Simulation summary

MS2 gives IrNi3Si4 (Pm) (remark: doubtful: it includes the strain energy of another functional's geometry) a formation energy from the elements of -0.40 eV/atom.